DFT results

OFR2 run on MgZnGe [P63/mmc, hexagonal] finished: volume = 18 Å³ per atom
r2SCAN meta-GGA run on Co8Pt [I4/mmm], on the lattice of Co8Ni finished: mean distance to the nearest neighbour = 2.405 Å, mean distance from the Pt site to its 12 nearest neighbours = 2.529 Å
HSE06 hybrid DFT run on Pt5PbP [P4/mmm, tetragonal], (110) in-plane biaxial strain of +2.4% finished: density of states within about 0.2 eV of the Fermi level = 0.257 states/eV per atom, energy relative to the unstrained cell = 20.32 meV/atom, mean in-plane stress, positive in tension = 7.916 GPa
HSE06 hybrid DFT run on AgAu3Al4O8 [R-3m, rhombohedral] finished: formation energy = -2.0 eV per atom
r²SCAN+SOC run on PbSi8C [R3m, rhombohedral] finished: formation energy = 0.4 eV per atom
HSE06 hybrid DFT run on Pb4CdS3Se2 [I4/mmm, tetragonal], +1.2% [001] uniaxial strain finished: volume = 27 Å³ per atom
DFT-LDA run on C4H6 [C2/m, monoclinic] finished: mean electron effective mass = 0.68 electron masses
GGA-PBEsol run on ordered Ga0.2In0.6Al0.2N [Imm2, orthorhombic] finished: mean electron effective mass = 0.06 electron masses